Computed values

Calculations on LaMgMnSi2 (I-4m2) with DFT-r2SCAN yield a Bader partial charge averaged over La sites of 1.42 e, a Bader partial charge averaged over Mg sites of 1.55 e, a Bader partial charge averaged over Mn sites of 0.24 e and a Bader partial charge averaged over Si sites of -1.61 e.

With DFT-r2SCAN, we obtain for Y₂GaSn₂ (C2/m) a Bader partial charge averaged over Y sites of 1.55 e, a Bader partial charge averaged over Ga sites of -0.74 e and a Bader partial charge averaged over Sn sites of -1.18 e.

Calculations on ThCrB₄ (Pbam) with DFT-r2SCAN yield a Bader partial charge averaged over Th sites of 1.88 e, a Bader partial charge averaged over Cr sites of 0.83 e and a Bader partial charge averaged over B sites of -0.68 e.

With DFT-r2SCAN, we obtain for Sr₂Zn₂Al (C2/m) a Bader partial charge averaged over Sr sites of 1.27 e, a Bader partial charge averaged over Zn sites of -1.14 e and a Bader partial charge averaged over Al sites of -0.25 e.

With r²SCAN+rVV10, we obtain for MnCPH₆Cl₃ (P1) a Bader partial charge averaged over Mn sites of 1.41 e, a Bader partial charge averaged over C sites of -0.79 e, a Bader partial charge averaged over P sites of 2.70 e, a Bader partial charge averaged over H sites of -0.18 e and a Bader partial charge averaged over Cl sites of -0.74 e.

Calculations on CoGe2 (C2/m) with DFT-r2SCAN yield a Bader partial charge averaged over Co sites of -0.26 e and a Bader partial charge averaged over Ge sites of 0.13 e.

Calculations on Ba₂Ti₃Ir₄O₁₈ (P2₁/c) with DFT-r2SCAN yield a Bader partial charge averaged over Ba sites of 1.68 e, a Bader partial charge averaged over Ti sites of 2.33 e, a Bader partial charge averaged over Ir sites of 2.08 e and a Bader partial charge averaged over O sites of -1.04 e.

Calculations on CsRb₂F₃ (Immm) with DFT-r2SCAN yield a Bader partial charge averaged over Cs sites of 0.89 e, a Bader partial charge averaged over Rb sites of 0.88 e and a Bader partial charge averaged over F sites of -0.89 e.